TM predicts that a phosphorus-on-sulfur substitution (site 1 of 3) in orthorhombic HfSnS3Se (space group Imm2) (1 in every 12 substituted) (remark: doubtful) has a M_tot per cell of 0.333 μ_B and a largest atomic spin magnetic moment of 0.089 μ_B.

GAM gives P substituting for S (next to 1 Ag, 3 Ba and 2 Bi) in Ba2Ag5BiS6 (space group C2/m) (1 in 18) (remark: doubtful: it includes the strain energy of another functional's geometry) a substitution energy E_sub of 2.19 eV.

PBEsol predicts that LiNbO3-type ZnGeO3 has an average electron effective mass of 0.22 m_0.

HSE06 predicts that orthorhombic MgCu2SnSe4 (space group Pmn21) (remark: doubtful) has a computed widest band gap in the vicinity of the Fermi level of 1.124 eV.

r²SCAN+rVV10 predicts that a niobium-on-bismuth substitution in tetragonal Bi2O2Se (space group I4/mmm) (1 in every 10 substituted) has a M_tot per cell of 1.926 μ_B and a largest atomic spin magnetic moment of 0.953 μ_B.

HSE06 gives trigonal ZrNb2Si2C5 (space group P3m1) a DOS within ~0.4 eV of EF of 0.226 states/eV per atom.

SG4 predicts that rhombohedral Sc4Rh2CuZn (space group R-3m) (remark: doubtful: it includes the strain energy of another functional's geometry) has an E_f of -0.61 eV per atom.

r2SCAN gives monoclinic MgTl2SiTe2Se2 (space group C2) a ρ of 6.020 g/cm3, a mean NN distance of 2.657 Å, an a-axis lattice constant of 10.66 Å, a unit-cell parameter b of 8.534 Å, a c lattice constant of 6.731 Å and a β (conventional cell) of 128.1 °.

CHGNet 0.3.0 (machine-learned potential) predicts that Sr3CaFePtO8 (space group Amm2) (remark: doubtful: the cell and its end members may not have kept one structure) has an excess enthalpy over a mechanical mixture of Cmmm Sr4FePtO8 and Cmmm Ca4FePtO8 of 4.462 meV atom⁻¹.

LDA gives the (10-10) surface of Cd3S2Te (space group P63mc) (11.1 Å film) an E_vac − E_CBM of 4.76 eV.

r²SCAN+D3(BJ) predicts that a phosphorus-on-nitrogen substitution in rhombohedral Ga7N3As4 (space group R3) (1 in every 6 substituted) has a substitution energy E_sub of -0.28 eV.

r2SCAN predicts that a neutral Ni-on-Y antisite in YNiO3 (space group R-3c) (40-atom cell) (remark: doubtful) has a spin polarization P close to the Fermi level of 5.55 %.